Al (Fm-3m, no. 225), uniaxially strained by +2% along [111] by r2SCAN → density of states within about 0.2 eV of the Fermi level 0.366 states/eV per atom, mean Fermi velocity 15.60 10⁵ m/s